Simulation summary

Q: What does r2SCAN give for a Ga atom (bonded to 4 O; 4.00 Å from the defect) at interstitial H (charge +1; as a hydroxyl; nearest metals Ga at 2.3 Å, Zn at 2.5 Å, Zn at 2.5 Å, Ga at 2.9 Å and Ga at 3.1 Å) in amorphous Ga-Zn oxide (Ga:Zn = 2:1) (remark: such values missed their lab check; a learned potential made the glass)?
A: The NQCC C_Q for Ga-71 is -10.5 MHz and the asymmetry parameter η of the electric field gradient tensor is 0.82.

Task: estimate the PBEsol ΔSCF on r²SCAN+rVV10 geometries result for an O atom (bonded to 2 Ge of the surface) of adsorbed atomic O on clean Ge(100)-p(2×2) with buckled dimers (adsorbed at an areal density of 0.78/nm²) (remark: a bond of the surface opens).
Answer: O 1s core-level binding energy (CLBE, from the surface's pre-adsorption vacuum level, aligned to one measured peak) 534.87 eV

Task: estimate the LAK on r²SCAN geometries result for a Zn atom (bonded to 4 O; to 5 O without the defect; 2.21 Å from the defect) at an O vacancy holding one H (charge +1; as H on metal; the missing O was bonded to 1 In, 1 Ga and 1 Zn; nearest metals Ga at 1.9 Å, In at 2.2 Å, Zn at 2.2 Å, Ga at 3.4 Å and Ga at 3.6 Å) in amorphous multicomponent oxide with In, Ga and Zn cations in a mole ratio of 1:4:1 (remark: such values missed their lab check; a learned potential made the glass).
Answer: ⁶⁷Zn NMR quadrupolar coupling parameter C_Q -9.9 MHz

Q: What does HSE06 ΔSCF on r²SCAN geometries give for a defect pair of F replacing O and Sc replacing Hf in ordered Hf0.5Zr0.5O2 [Pc] (polar orthorhombic phase, Hf and Zr in alternate (001) planes, charge 0, on the O site with 2 Hf at 2.04 to 2.13 Å and 1 Zr at 2.17 Å, atom: F with 1 Sc at 2.15 Å, 1 Hf at 2.25 Å, 1 Zr at 2.28 Å and 4 O at 2.49 to 2.76 Å, part of the defect) (remark: such values missed their lab check, which had only other elements)?
A: The F 1s core-level binding energy shift relative to substitutional F on the O site in charge state +1 is -0.48 eV.

Q: What does a mean-field microkinetic model on rev-vdW-DF2 (worse than guessing on published processes) give for thermal ALD of NiSi on Ni/Si-terminated NiSi(010) (axes b < a < c) from Ni(CH2CHCH2)Cp, then SiH3CH3 (doses: 10 Pa for 2 s then 100 Pa for 10 s, with 5 s purges) (remark: this model missed its lab check; growth from the precursor alone may be false; the precursor already loosens a ligand as it lands; the model has no sink for the precursor's carbon, so any that stays limits growth; saturation is unsure, as dense layers rebuild the surface; no growth of NiSi, with solid SiC favoured; that may be false, as this functional puts deposition too far uphill)?
A: The net growth per cycle (GPC) of Ni at 400 °C is 0.00 atoms/nm² and the net growth per cycle (GPC) of Si at 400 °C is 0.00 atoms/nm².

Q: What does transition-state theory on RPBE//r²SCAN+rVV10 give for the reaction Fe(CO)5 → Fe(CO)4* + CO (neutral ligand's displacement) on α-cristobalite SiO2(101) with 4.9 single silanols per nm² (1.63 nm² cell) (remark: not checked against measurements)?
A: The log10 of the rate in s⁻¹ per unoccupied site for gas-phase reactant at 1 Torr crossing the barrier at 100 °C is -24.1, the log10 of the rate in s⁻¹ per unoccupied site for gas-phase reactant at 1 Torr crossing the barrier at 200 °C is -18.6, the log10 of the rate in s⁻¹ per unoccupied site for gas-phase reactant at 1 Torr crossing the barrier at 300 °C is -15.1 and the log10 of the rate in s⁻¹ per unoccupied site for gas-phase reactant at 1 Torr crossing the barrier at 400 °C is -12.5.

Q: What does HSE06 give for Sr replacing Zn in ordered Mg0.125Zn0.875Se [F-43m] (ordered alloy, Wyckoff position 4b, coordinated by 4 Se at an average distance of 2.47 Å)?
A: The d_min(Sr–Se), q = 0 is 2.84 Å and the off-center displacement of Sr (charge state 0) is 0.03 Å.

Q: What does r²SCAN + T-matrix and Boltzmann transport give for a Mg interstitial defect in cubic AlP (defect charge +2, concentration 1e20 cm⁻³, carrier-phonon scattering not included) (remark: this method missed its lab check on dopants that give free carriers; the defect's scattering is probably a little low)?
A: The mean phonon relaxation rate due to defect scattering at 1 THz is 0.066 ns⁻¹, the mean phonon relaxation rate due to defect scattering at 1.5 THz is 0.40 ns⁻¹, the mean phonon relaxation rate due to defect scattering at 2 THz is 1.5 ns⁻¹, the mean phonon relaxation rate due to defect scattering at 3 THz is 13 ns⁻¹, the mean phonon relaxation rate due to defect scattering at 4 THz is 65 ns⁻¹ and the mean phonon relaxation rate due to defect scattering at 6 THz is 150 ns⁻¹.

Q: What does rev-vdW-DF2 give for Al(N(CH3)2)Br adsorbed on Al-terminated D023-ZrAl3(110)?
A: The total net Bader charge summed over the adsorbate atoms is -0.65 e, the adsorbate-induced work function change, one adsorbate per 1.47 nm² is -0.04 eV and the upper end of the adsorbate's harmonic vibrational spectrum is 2980 1/cm.

Q: What does harmonic transition-state theory on RPBE//rev-vdW-DF2 give for H loss from Si3H8* to give SiH3SiH2SiH2* and H* on the Si-terminated (10-12) facet of NbSi2 already carrying 6.5 Br adatoms per nm² (supercell area of 1.53 nm²) (remark: the surface itself rearranges; an adsorbed state may be short-lived; the layer rearranges into a higher form than its reference, and a lower one may exist; the barrier may be far too high, as the top wasn't joined to the reactant; getting through the layer probably has a higher barrier; no saddle, as the path falls straight to the products)?
A: The log10 of the reverse rate constant in s⁻¹ at 300 °C, per site at unit coverages is 10.2.

Task: estimate the DD-r²SCAN result for a defect pair of Mg replacing Al and Zr replacing Al in corundum (Al2O3) (most stable geometry for each charge state) (remark: not checked against measurements).
Answer: E(+/0) - E_VBM 1.33 eV, pressure dependence of the (+1/0) level above EV, d(ET − EV)/dP -8 meV/GPa and pressure coefficient of the (+1/0) transition level relative to the conduction band, as depth below the CBM 59 meV/GPa

Q: What does PBEsol give for diffusion of the pair of substitutional Al and a vacancy on Ti sites along the (131) twin boundary in C54 TiSi2 (with a the shortest axis and c the longest) (remark: not checked against measurements)?
A: The E_seg relative to the same defect in bulk TiSi2 (negative = bound) is -1.56 eV.